a (100)-oriented RbNbAsO5Cl surface [P4/nmm, tetragonal] (6.7 Å thick film) was studied in GGA-PBEsol, where its ionisation energy equals 7.01 eV.
a (11-20)-oriented ordered YAs0.5Sb0.5 surface [P63/mmc, hexagonal] (8.3 Å thick film) was studied in HSEsol (remark: doubtful: this k-mesh is coarse for a metal), where its ionisation energy equals 4.19 eV.
a (11-20)-oriented ZnAlSbTe surface [R3m, rhombohedral] (8.7 Å thick film) was studied in r²SCAN, where its ionisation energy equals 5.29 eV.
Within TASK, a sheet of FePb2C6N6 [P-3] (1 layer) is found to have an ionisation energy of 4.61 eV.
Within BEEF-vdW, the (10-10) surface of Cs2InBiI6 [R-3] (10.2 Å film) is found to have an ionisation energy of 5.39 eV.
Within DFT-LDA, a (100)-oriented BeCN2 surface [I-4m2, tetragonal] (8.9 Å thick film) is found to have an ionisation energy of 6.17 eV.
Within HSE, the (010) surface of Ga2AlB2As5 [Cm] (5.6 Å film) is found to have an ionisation energy of 5.59 eV.
Within N12-SX, a (001) slab of Tl2ZrBr6 (slab thickness of about 12 Å, indexed in the ordered cell, Br atoms nearest the surface replaced with I) is found to have an ionisation energy of 6.77 eV.